Calculated properties

DFT (LDA) gives the Sc-Zr-Zn compound Sc₂ZrZn in P4/mmm, #123 an atomic volume of 19.4 Å³ per atom.